[HSE06 + one-dimensional multiphonon theory] monoclinic hafnium oxide in No. 14, Hᵢ-S_O pair, O site with 3 Hf ligands, mean bond length 2.08 Å, net spin moment 1 μB when the charge is +2 and 0 μB when it is +1 (remark: it has rearranged away from the named sites; one charge is never the lowest (negative U); the host also self-traps holes; such values missed their lab check badly, and real capture can be far faster): direct multiphonon capture cross-section at 300 K (hole capture at charge +1) = 6.3e-18 cm², direct multiphonon capture cross-section at 150 K (hole capture at charge +1) = 7.9e-19 cm², direct multiphonon capture cross-section at 450 K (hole capture at charge +1) = 1.6e-17 cm², direct multiphonon capture coefficient at 300 K (hole capture at charge +1) = 4.2e-11 cm³/s, activation energy of the capture cross-section near 300 K (hole capture at charge +1) = 0.07 eV
[HISS + one-dimensional multiphonon theory with HSE06 coupling] ZB gallium arsenide, Cᵢ defect, overall spin moment 2 μB when the defect charge is 0, 1 μB when it is -1 (remark: the spin is unsure; one vibration describes it poorly; such values missed their lab check badly, and real capture can be far faster): direct multiphonon capture cross-section at 300 K (electron capture at charge 0) = 9.5e-16 cm²
[HISS + one-dimensional multiphonon theory with HSE06 coupling] tetragonal strontium titanate, Ru_Ti defect, overall spin moment 3 μB when the defect charge is +1, 2 μB when it is 0 (remark: depends on the cell's size; may include a distortion of the host itself; from an extrapolated curve; other routes probably dominate; such values missed their lab check badly, and real capture can be far faster): direct multiphonon capture cross-section at 300 K (electron capture at charge +1) = 5.3e-17 cm²
[DD-r²SCAN + one-dimensional multiphonon theory with HSE06 coupling] hexagonal gallium nitride, S_N-Mn_Ga pair, overall spin moment 3 μB when the defect charge is +2, 4 μB when it is +1 (remark: the pair isn't bound at some charges; such values missed their lab check badly, and real capture can be far faster): direct multiphonon capture cross-section at 300 K (hole capture at charge +1) = 3.3e-17 cm²
[HSE06 + one-dimensional multiphonon theory] zirconium silicate in No. 141, N_O defect, total magnetization (μB): 1 for q = +2, 0 for q = +1, metastable minimum for q = +2 (remark: one charge is never the lowest (negative U); the same atoms are lower as another defect; such values missed their lab check badly, and real capture can be far faster): direct multiphonon capture cross-section at 300 K (hole capture at charge +1) = 2.6e-18 cm², direct multiphonon capture cross-section at 150 K (hole capture at charge +1) = 2.1e-19 cm², direct multiphonon capture cross-section at 450 K (hole capture at charge +1) = 7.7e-18 cm², direct multiphonon capture coefficient at 300 K (hole capture at charge +1) = 1.5e-11 cm³/s, activation energy of the capture cross-section near 300 K (hole capture at charge +1) = 0.08 eV
[HISS + one-dimensional multiphonon theory with HSE06 coupling] diamond cubic Si in Fd-3m, interstitial Si, net spin 0 μB at charge 0 and 1 μB at charge -1 (remark: such values missed their lab check badly, and real capture can be far faster): direct multiphonon capture cross-section at 300 K (electron capture at charge 0) = 1.7e-14 cm²
[HISS + one-dimensional multiphonon theory with HSE06 coupling] 4H-SiC in P63mc, As on Si's site next to vanadium (V, which isn't a vacancy) on Si's site, on the hexagonal site of Si and the quasi-cubic site of Si, net spin 0 μB at charge +2 and 1 μB at charge +1 (remark: the pair isn't bound at some charges; other routes probably dominate; such values missed their lab check badly, and real capture can be far faster): direct multiphonon capture cross-section at 300 K (hole capture at charge +1) = 3e-20 cm²
[DD-r²SCAN + one-dimensional multiphonon theory with HSE06 coupling] HfSiO4 in I41/amd, Cu on Hf's site, net spin 2 μB at charge -1 and 1 μB at charge -2 (remark: from an extrapolated curve; other routes probably dominate; such values missed their lab check badly, and real capture can be far faster): direct multiphonon capture cross-section at 300 K (hole capture at charge -2) = 8.6e-21 cm²